BaThI₆ [Cc] by r²SCAN+rVV10 → nearest neighbours (Th–I) 3.04 Å, nearest neighbours (Ba–I) 3.39 Å
V₂IrC [P6₃/mmc] by r2SCAN → mean Bader basin volume (V) 8.4 Å³, mean Bader basin volume (Ir) 18.9 Å³, mean Bader basin volume (C) 9.9 Å³
Mg3Rh2Ga9 [Immm] by r2SCAN → absorption of a small sphere in water (400 to 700 nm) 11 μm²/μm³, absorption of a small sphere in water (700 to 1350 nm) 4.1 μm²/μm³
Sr₄PtAg [P4/mmm] by r2SCAN → interband ε2 (0.5 eV) 22, interband ε2 (0.75 eV) 27, interband ε2 (1 eV) 23, interband ε2 (1.25 eV) 25, interband ε2 (1.5 eV) 25, interband ε2 (2 eV) 9.7
Si₂As₂O₇ [P1̄] by r²SCAN+rVV10 → elastic constant (C44) 6.9 GPa, elastic constant (C55) 17.6 GPa, elastic constant (C66) 21.8 GPa, elastic constant (C14) -2.7 GPa, elastic constant (C15) 3.4 GPa, elastic constant (C16) -19.3 GPa
LiThF5 [I41/a] by r²SCAN shifted to the HSE06 gap → refractive index at 589 nm (across c) 1.52, refractive index at 589 nm (along c) 1.51
C₁₂H₁₂NaO₁₂Yb [C222₁] by r²SCAN+rVV10 → site moments (Yb) 0.95 μB
SrCuMnTe₃ [P2₁/m] by r²SCAN+rVV10 → nearest neighbours (Cu–Cu) 2.62 Å, nearest neighbours (Cu–Te) 2.62 Å, nearest neighbours (Mn–Te) 2.79 Å, nearest neighbours (Sr–Te) 3.31 Å